Q: What does rev-vdW-DF2 give for the reaction Ru(acac)2(CO)2* → Ru(acac)2(CO)* + CO* on Ru(0001) predosed with 7.5 O per nm² (1.59 nm² cell, acac: acetylacetonate) (remark: this method missed its lab check on clean surfaces' barriers; any barrier to entering the layer is left out)?
A: The energy of the transition state relative to the gas-phase reactant is -1.59 eV.

Q: What does RPBE//rev-vdW-DF2 give for the reaction Al(EtCp)(CH3)2* → Al(EtCp)(CH3)* + CH3* on Al-terminated Ni2Al3(10-11) (remark: the saddle has no imaginary mode on a rigid slab; the saddle is mainly another motion than the bond's breaking; further bonds break past the saddle)?
A: The energy of the transition state relative to the gas-phase reactant is -0.34 eV.